First-principles data

[r2SCAN] sulfur substituted on a Si site at the CSL interface between C54-type TiSi2(001) and N-terminated TiN(111), one solute per 1.38 nm² of interface, 7:19 surface-cell match, rotation angle 4.2°, TiN under -3.1% and -3.6% in-plane strain, a shortest, c longest (remark: not checked against measurements; an idealized interface, with no sites tried inside the TiN; may depend strongly on the coverage; the host has moments that may be an artifact; the conductor would break within itself first; the fracture surfaces are metastable): ΔEFS of a substitutional solute, bulk TiSi2 site to TiSi2 fracture surface (negative if bound) = -2.86 eV